DFT results

Task: estimate the r²SCAN on HSE06 geometries result for a Zn substitutional on Ga adjacent to a Sn substitutional on Ga (Zn_{Ga}–Sn_{Ga}) in β-Ga2O3 [C2/m] (charge +1, spin 1/2, on the Ga site with 4 O at a mean 1.84 Å and the Ga site with 6 O at a mean 2.00 Å, about Cs symmetry, nucleus: O with 2 Ga at 1.80 to 1.88 Å and 1 Zn at 1.87 Å, 2.99 Å from the atom with the most spin, mean of 2 alike).
Answer: ¹⁷O quadrupolar coupling constant CQ 6.11 MHz and integrated spin magnetization in the atom's Voronoi volume 0.042 electrons